Simulation summary

compound & space group & case & theory & remark & result \\
\hline
tetragonal CsK₄CuO₂Se & P4/mmm & uniaxially strained by +1.5% along [001] & PBEsol & - & strain energy 1.018 meV/atom; uniaxial stress σ (positive in tension) 0.743 GPa \\
Ruddlesden-Popper Ba₂SnO₄ & - & -0.8% equibiaxial strain in (001) & rigid-ion Morse (force field) & - & strain energy 1.448 meV/atom; average in-plane stress (tensile positive) -1.803 GPa \\
trigonal KCaBiI₆ & P312 & +1.6% equibiaxial strain in (0001) & PBEsol & - & strain energy 1.583 meV/atom; average in-plane stress (tensile positive) 0.353 GPa \\
In5As3SO2 & Pmm2 & -1.6% uniaxial strain along [100] & r2SCAN & - & strain energy 1.727 meV/atom; uniaxial stress σ (positive in tension) -1.329 GPa \\
K2CdSnS4 & C2 & +1.6% uniaxial strain along [010], other dimensions held & PBEsol & - & strain energy 0.429 meV/atom; uniaxial stress σ (positive in tension) 0.305 GPa \\
hexagonal diamond Si & P6₃/mmc & sheared by +4.5% between the [11̄00] and [0001] axes & PBEsol & - & strain energy 5.934 meV/atom; stress in shear 2.110 GPa \\
rhombohedral AuBiS₂ & R3̄m & under biaxial strain of +1.5% in the (0001) plane, other dimensions fixed & WC & - & strain energy 3.457 meV/atom; average in-plane stress (tensile positive) 1.233 GPa \\
hexagonal WH & P6₃/mmc & -3% equibiaxial strain in (0001) & MACE-MPA-0 (machine-learned potential) & - & strain energy 18.41 meV/atom; average in-plane stress (tensile positive) -10.52 GPa \\
rhombohedral Ga₇N₂P₂As₃ & R3m & +0.75% equibiaxial strain in (0001) & PBEsol & - & strain energy 1.138 meV/atom; average in-plane stress (tensile positive) 1.279 GPa \\
rhombohedral B₅Bi₂As₂Sb & R3m & -1% equibiaxial strain in (0001) & MACE-MPA-0 (machine-learned potential) & - & strain energy 1.998 meV/atom; average in-plane stress (tensile positive) -1.879 GPa \\
ScPt2Zn3 & P6/mmm & +1% biaxial strain in the (0001) plane, other dimensions held & PET-MAD-S 1.6 (machine-learned potential) & - & strain energy 2.652 meV/atom; average in-plane stress (tensile positive) 2.577 GPa \\
monoclinic SnSi₄Ge₂C & Cm & -4.5% equibiaxial strain in (001) & LDA & doubtful & strain energy 39.39 meV/atom \\
hcp Al & P63/mmc & +1.6% uniaxial strain along [0001] & EAM (force field) & - & strain energy 0.695 meV/atom; uniaxial stress σ (positive in tension) 0.879 GPa \\
GaAlB2N4 & Pm & -3% biaxial strain in the (010) plane & PBEsol & - & strain energy 32.33 meV/atom; average in-plane stress (tensile positive) -21.50 GPa \\
rhombohedral Mg₂Pb₃S₃Se₂ & R3̄m & under biaxial strain of +2% in the (101̄0) plane, other dimensions fixed & MACE-MPA-0 (machine-learned potential) & - & strain energy 7.321 meV/atom; average in-plane stress (tensile positive) 2.277 GPa \\
rhombohedral Te₂Se & R3m & under biaxial strain of -3% in the (0001) plane, other dimensions fixed & r2SCAN+D3(BJ) & - & strain energy 16.96 meV/atom; average in-plane stress (tensile positive) -3.089 GPa \\
rhombohedral ordered Ga₀.₂₅Al₀.₇₅N & R3m & -1% equibiaxial strain in (0001) & r2SCAN & - & strain energy 3.657 meV/atom; average in-plane stress (tensile positive) -5.294 GPa \\
monoclinic Ba₂Y₂O₅ & C2/m & uniaxially strained by -3% along [100] & BEEF-vdW & - & strain energy 5.697 meV/atom; uniaxial stress σ (positive in tension) -3.338 GPa \\
rhombohedral Lu₂Al₂GaN₅ & R3̄m & uniaxially strained by -3.6% along [11̄00] & r2SCAN & - & strain energy 13.90 meV/atom; uniaxial stress σ (positive in tension) -12.36 GPa \\
Al3BN4 & P-43m & -0.5% biaxial strain in the (110) plane & MS0 & - & strain energy 0.982 meV/atom; average in-plane stress (tensile positive) -2.777 GPa \\
rhombohedral NaScBi₂O₆ & R3 & -1.5% equibiaxial strain in (0001) & PBEsol & - & strain energy 4.234 meV/atom; average in-plane stress (tensile positive) -3.240 GPa \\
Hg4Se3S & Amm2 & -4.5% uniaxial strain along [010] & MS2 & - & strain energy 6.205 meV/atom; uniaxial stress σ (positive in tension) -1.345 GPa \\
trigonal LaY₂LuO₆ & P3m1 & -0.5% equibiaxial strain in (0001) & vdW-DF2 & doubtful: the cell isn't fully relaxed & strain energy 0.649 meV/atom; average in-plane stress (tensile positive) -1.208 GPa \\
tetragonal Fe₇Ga & I4/mmm & under biaxial strain of +3% in the (110) plane, other dimensions fixed & MACE-MPA-0 (machine-learned potential) & - & strain energy 25.15 meV/atom; average in-plane stress (tensile positive) 10.51 GPa \\
tetragonal AgCu₂I₄ & P4̄2m & -1.2% equibiaxial strain in (001) & r2SCAN & - & strain energy 0.831 meV/atom; average in-plane stress (tensile positive) -0.329 GPa \\
stannite Cu₂HgSnSe₄ & I4̄2m & uniaxially strained by +1.5% along [110] & r2SCAN & - & strain energy 1.033 meV/atom; uniaxial stress σ (positive in tension) 0.905 GPa \\
tetragonal GaAl₂As₃ & I4̄m2 & +1.2% equibiaxial strain in (110) & r2SCAN & - & strain energy 2.398 meV/atom; average in-plane stress (tensile positive) 1.411 GPa \\
tetragonal Zr₂Pt₂GaSb & I4̄2d & uniaxially strained by +1.6% along [110] & PET-OMAD-S (machine-learned potential) & - & strain energy 2.838 meV/atom; uniaxial stress σ (positive in tension) 2.787 GPa \\
rhombohedral ordered CdS₀.₄Se₀.₆ & R3m & +0.5% equibiaxial strain in (0001) & PBEsol & - & strain energy 0.376 meV/atom; average in-plane stress (tensile positive) 0.450 GPa \\
AlB4N5 & I-4m2 & -0.75% biaxial strain in the (001) plane & PET-OMAD-S (machine-learned potential) & - & strain energy 1.595 meV/atom; average in-plane stress (tensile positive) -5.149 GPa \\
AsTe2 & C2/m & +3% shear strain between [001] and [010] & PBEsol & - & strain energy 0.590 meV/atom; stress in shear 0.338 GPa \\
Ag2CdSiSe3Te & Cm & +3% biaxial strain in the (100) plane & r2SCAN & - & strain energy 10.81 meV/atom; average in-plane stress (tensile positive) 2.162 GPa \\